DFT results

formula	case	theory	lowest Γ-point phonon frequency excluding acoustic modes (imaginary reported as negative) [cm^-1]
MoSSe	sheet	PET-OMAD-S (machine-learned potential)	122.4